First-principles data

[LDA] (110) AgCd surface (Pm-3m), film 4.7 angstroms in thickness (remark: doubtful: it includes the strain energy of another functional's geometry): γ_surf = 0.98 J m-2
[MACE-MPA-0 (machine-learned potential)] (11-20) CGeSi2 surface (R3m), film 5.1 angstroms in thickness: γ_surf = 0.86 J m-2
[rigid-ion Morse (force field)] (100) BaCaO6Zr2 surface (Imm2), film 11.8 angstroms in thickness (remark: doubtful: the cells may differ in a second way, such as a distortion that only some of them made, so their differences needn't come from the stated change): γ_surf = 1.86 J m-2
[PBE] MgTa2O6 (P42/mnm), (001) surface, 18.4 Å film (remark: doubtful: it includes the strain energy of another functional's geometry): γ_surf = 1.96 J m-2
[r2SCAN] (11-20) CMoNTa surface (P-6m2), film 5.4 angstroms in thickness: γ_surf = 1.12 J m-2
[PBE] (110) CdCu2 surface (I4/mmm), film 4.4 angstroms in thickness: γ_surf = 0.89 J m-2
[PBE] (010) orthorhombic dimolybdenum carbide surface, film 6.1 angstroms in thickness: γ_surf = 3.00 J m-2
[r²SCAN+SOC] Tl2WCl6 (Fm-3m), (111) surface, 5.8 Å film (remark: doubtful: it includes the strain energy of another functional's geometry): γ_surf = 0.07 J m-2